Computed values

Compound, Space group, System, Functional, Remark, Result
"unpassivated Si0.5Ge0.5(100), p(2×2) buckled-dimer reconstruction", -, "etch step CH3F(g) → CH3 (on 1 Ge) + F (on 1 Si) (CH3F breaking its C-F bond), 1.22 nm² supercell", RPBE//r2SCAN+rVV10, not checked against measurements; one random arrangement of the alloy, activation barrier (from the adsorbed state) 0.36 eV; transition-state energy (relative to the separated reactants) 0.53 eV; reverse barrier 2.93 eV; overall barrier (largest rise from any state to a later one) 0.53 eV
"Si(111), with one H on each top Si atom, then modified (H replaced by Br: 2.6 per nm²)", -, "recoil ejection of SiBr from the surface, kick along the outward normal to the group SiBr as a whole, which has 3 Si-Si bonds to the surface and whose Si lies 2.25 Å below the highest atom, 1.15 nm² cell at 0 K, one trajectory after a recoil of 18.73 eV", r2SCAN molecular dynamics, -, magnetic moment within the SiBr's atomic spheres (at 73.88 fs) 0.18 μB; magnetic moment within the SiBr's atomic spheres (at 86.32 fs) 0.18 μB; magnetic moment within the SiBr's atomic spheres (at 99.38 fs) 0.14 μB
a free-standing (010) film of 6 cation layers cut from polar orthorhombic (Pca21) ZrO2, -, "polar axis c, 2×1 cell, bare, doped with 2 Y for Zr and 1 O vacancy per 54 Å² cell, dopants in the outermost cation layer", r2SCAN+rVV10, this method missed its lab check; the doped film is only metastable with the dopants in the middle; includes a rearrangement of a face with the dopants in the middle, segregation energy from the film's middle (negative if favorable) 0.117 eV per Y
dimerized Ge(100)-(2×1) slab with one Ge–SH and one Ge–H bond per dimer (all Ge–SH on the same side of the row), -, "band of the rock of CH3 bonded to Si (mixed with the antisymmetric Si-C stretch of CH3 bonded to Si; bend of SH bonded to Ge; the 2nd highest in wavenumber of 3 such; 2 modes per cell) at the reacting site after the step S-H* + SiMe3(NMe2) → S-SiMe3* + HNMe2, 1.3 nm² supercell", GGA-PBEsol, not checked against measurements; the product may have lower forms, "infrared intensity (per cell, field normal to the surface) 0.9 km/mol"
"β-phase Ga2O3(010) surface after hydroxylation, with areal densities of 5.8 nm⁻² for terminal OH and 5.8 nm⁻² for bridging OH", -, "reaction O-H* + WF6 → O-WF5* + HF (first ligand exchange), surface cell area 1.37 nm²", transition-state theory on rev-vdW-DF2//r2SCAN+rVV10, r2SCAN+rVV10 missed its lab check on barriers; a higher saddle may lie on the way; a lower path may exist; a more strongly bound state lies off this path, "log10 of the rate constant of crossing the barrier in s⁻¹ (from the adsorbed state, 100 °C) 6.0; log10 of the rate constant of crossing the barrier in s⁻¹ (from the adsorbed state, 200 °C) 7.4; log10 of the rate constant of crossing the barrier in s⁻¹ (from the adsorbed state, 300 °C) 8.2; log10 of the rate constant of crossing the barrier in s⁻¹ (from the adsorbed state, 400 °C) 8.9"
NiSi, Pnma, "Cd migration by the vacancy mechanism, on Si's site, paired with a vacancy of Si, axes b < a < c", r²SCAN, -, Bader charge of Cd (at the transition state) 0.35 e; magnetic moment of Cd (at the transition state) 0 μB; relaxation volume (at the transition state) 7.3 Å³; shortest Cd-Ni distance (at the transition state) 2.45 Å; shortest Cd-Si distance (at the transition state) 2.68 Å
elementary step *SiFN(CH3)2 → *SiN(CH3)2 + *F on tetragonal-phase MoSi2(110) with mixed Mo/Si termination, -, -, r2SCAN+rVV10//rev-vdW-DF2, not checked against measurements, reaction energy (each species adsorbed separately) 0.68 eV
a-In-Ga-O (cation ratio In:Ga = 1:5), -, "Ga atom (bonded to 5 O; 3.19 Å from the defect) at an O vacancy with one H 3.0 Å away (charge -1; as H on metal; the missing O was bonded to 3 Ga; the metals nearest to the vacant site are Ga at 1.4 Å, Ga at 1.7 Å, Ga at 2.2 Å, Ga at 3.5 Å and Ga at 3.5 Å)", LAK on r2SCAN geometries, "such values missed their lab check; a learned potential made the glass; metals trap two of the electrons, and in HSE06 such forms are almost never as stable as charge +1; includes a lasting rearrangement of the glass; the sign means little, as η is near 1", quadrupole coupling C_Q of ⁷¹Ga 6.9 MHz
ZB gallium monoarsenide, -, "chromium-for-gallium substitution (Cr_Ga), charge -1, spin 2, about Cs symmetry, nucleus: Cr with 4 As at 2.48 to 2.51 Å, part of the defect and with the most spin", PBEsol on HSE06 geometries, "transition-metal guests' couplings missed their lab check; the orbital term is left out, and may be large", isotropic ⁵³Cr hyperfine coupling a 11.3 MHz; axial ⁵³Cr hyperfine coupling b (A∥ = a + 2b) -2.66 MHz
Bi at the bcc Mo Σ13 (431)[-111] symmetric tilt boundary, -, "solute swapped for a Mo atom 1.7 Å from the plane of the boundary, one per 1.01 nm² of boundary area", r²SCAN, this method missed its lab check, segregation energy from a substitutional site in bulk Mo (negative if bound) -0.61 eV
W interface diffusion at the Ru(0001) ∥ TiN(111) CSL interface (Ti termination), -, "surface cell ratio 16:13, misorientation 13.9°, ε1 = 0.3% and ε2 = 0.3% in TiN", RPBE, the same calculation in r2SCAN missed its lab check; an idealized interface, "activation energy including any defect formation (along [2-1-10]) 4.11 eV; activation energy including any defect formation (along [01-10]) 4.11 eV; activation energy in the easiest direction minus the bulk's -0.79 eV; activation energy in the easiest direction minus the bulk's, plus the segregation energy -0.89 eV"
reaction SiHCl3* → SiHCl2* + Cl* on Si-terminated NbSi2(10-12) precovered with 9.1 Cl per nm², -, 1.53 nm² surface supercell, harmonic transition-state theory on RPBE//rev-vdW-DF2, "the layer has a lower arrangement that the search missed; the surface itself rearranges; counts from the reactant's rearranged layer; the top may be too high, as its layer is in a higher form than the reactant's; the search may have missed a lower arrangement of the layer; may include a further rebuilding of the surface", "log10 of the reaction probability per collision from the gas (300 °C, if the layer doesn't block it) -36.7"
bare monoclinic-phase HfO2 (-111) substrate, -, "C atom (in C9H21O3Ti; bonded to 3 H and C; one of 6 alike) of the adsorbed product of the step Ti(OiPr)4 → Ti(OiPr)3* + OiPr*, coverage 0.76 × 10¹⁴ cm⁻²", r2SCAN ΔSCF on r2SCAN+rVV10 geometries, "its lab check passed, but had no case like this; the product may have lower forms", "core-level C 1s binding energy (from the vacuum level of the adsorbate-free surface, calibrated to one measured line) 290.16 eV"
the gas-phase insertion Sn(CH3)4 + SiF2 → Sn(SiF2CH3)(CH3)3, -, -, transition-state theory with Eckart tunneling on r2SCAN-D4//ωB97X-D3(BJ), the same calculation in ωB97M-V missed its lab check on rates; may be far slower at low pressure, "log10 of the rate constant in cm³ molecule⁻¹ s⁻¹ (100 °C, high-pressure limit) -21.9; log10 of the rate constant in cm³ molecule⁻¹ s⁻¹ (200 °C, high-pressure limit) -20.3; log10 of the rate constant in cm³ molecule⁻¹ s⁻¹ (300 °C, high-pressure limit) -19.2; log10 of the rate constant in cm³ molecule⁻¹ s⁻¹ (400 °C, high-pressure limit) -18.4"
"Si(OEt)4 adsorbed on θ-TaN(0001), with a full layer of NH in the places of the next N", -, "coverage 1.12 per nm², intact", rev-vdW-DF2, not checked against measurements; an idealized termination, adsorption energy (negative if bound) -0.81 eV
hexagonal lanthanum(III) oxide, -, "germanium–oxygen defect pair (Ge_La–O_i), charge -1, C1 but nearly Cs symmetry, local vibrational mode: the 2nd highest of 5, mostly of atoms other than the defect's O", r²SCAN, "its lab check passed, but had no case like this; the structure may be metastable in r2SCAN; the structure changed as it relaxed", harmonic wavenumber 673 cm-1